First-principles data

MgCd₂Cu₂O₅ (No. 8) by PBEsol (remark: not the ground state) → average Cu-site bond length (4 nearest neighbors) 1.938 Å
KCuZnO₂ (No. 12) by r2SCAN → average Cu-site bond length (4 nearest neighbors) 2.147 Å
CuSn2Sb3 (Cm) by PBEsol → average Cu-site bond length (4 nearest neighbors) 2.518 Å